DFT results

According to transition-state theory on optB88-vdW//r2SCAN+rVV10 (no better than guessing on published processes), the initial uptake of bis(acetylacetonato)dioxomolybdenum after the inhibitor acetic acid (100 Pa; a layer with a one-molecule gap in each cell wherever it stays) on bare Mo(110) versus amorphous Si3N4 with 4.3 NH2 and 4.3 NH per nm² (precursor at 10 Pa) (remark: r2SCAN+rVV10 missed its lab check on sticking probabilities; first steps on ideal surfaces, not a film's selectivity; one patch of a glass that a learned potential made; the limits are for a further step that takes 1 s or no time; the slab has a lower form; this approach missed its lab check on selectivity; uptake on Si3N4 may be too low) has a lower limit of log10 of the uptake rate on Mo(110) over that on Si3N4 (150 °C) of 0.0 and a upper limit of log10 of the uptake rate on Mo(110) over that on Si3N4 (150 °C) of 10.2.